Simulation summary

- InAl<sub>3</sub>AsP<sub>3</sub> (R3m, No. 160): PET-OMAD-S (machine-learned potential) volume per atom 22 Å3/atom
- BaMgTe<sub>2</sub> (Pnma, No. 62): PET-OMAD-S (machine-learned potential) volume per atom 36 Å3/atom
- SrCaPb<sub>2</sub>TeSe<sub>3</sub> (Pm, No. 6): PET-OMat-S (machine-learned potential) volume per atom 31 Å3/atom
- Sr₂MnWO₆ (I4/m, No. 87): r2SCAN (remark: not the ground state) minimum optical phonon frequency ω<sub>min</sub> at the Γ point (imaginary modes negative) -41.98 cm^-1
- Ag4CuGaAs (P4/mmm): PBEsol compression modulus 102 GPa
- Sr<sub>4</sub>H<sub>5</sub>F<sub>3</sub> (P-43m, No. 215): DSH calculated band gap 5.9 eV
- ReFeB<sub>2</sub> (Amm2, No. 38): TM calculated band gap 0.0 eV
- YZrAl<sub>4</sub> (F-43m, No. 216): r2SCAN compression modulus 102 GPa
- Ir<sub>6</sub>Zn<sub>3</sub>Al<sub>2</sub>Ga (Immm, No. 71): MS-B86bl heat of formation -0.5 eV/atom
- In<sub>2</sub>Sc<sub>3</sub>P<sub>5</sub> (C2/m, No. 12): PET-OMAD-S (machine-learned potential) Voigt–Reuss–Hill shear modulus 42.09 GPa, E<sub>VRH</sub> 109.4 GPa, maximum zone-centre phonon frequency ω<sub>max</sub> of the modelled cell 310.6 cm^-1, ν (Hill average) 0.300, polycrystalline P-wave velocity 5.737 km s⁻¹, transverse sound velocity v<sub>t</sub> of the polycrystalline aggregate 3.067 km s⁻¹
- ordered CdS<sub>0.5</sub>Te<sub>0.5</sub> (I4<sub>1</sub>/amd, No. 141): MACE-MPA-0 (machine-learned potential) maximum zone-centre phonon frequency ω<sub>max</sub> of the modelled cell 227.2 cm^-1
- AgZnAlSe<sub>3</sub> (Cm, No. 8): MACE-MPA-0 (machine-learned potential) compression modulus 52 GPa
- TlGaSSe (P6<sub>3</sub>mc, No. 186): r2SCAN+D3(BJ) (remark: without LO-TO splitting) highest Γ-point phonon frequency 297 cm^-1
- RbMg<sub>4</sub>P<sub>2</sub>As (P4/mmm, No. 123): mBJ m<sub>e</sub>* 0.44 m_e
- NiPd<sub>3</sub>In<sub>2</sub> (P-3m1, No. 164), at the lattice parameters of NiCu<sub>3</sub>In<sub>2</sub>: r2SCAN mean nearest-neighbor separation 2.602 Å, avg. NN distance at the Pd site (14 neighbors) 2.834 Å
- Sr<sub>2</sub>SCl<sub>2</sub> (R-3m, No. 166): vdW-DF-cx m<sub>e</sub>* 0.70 m_e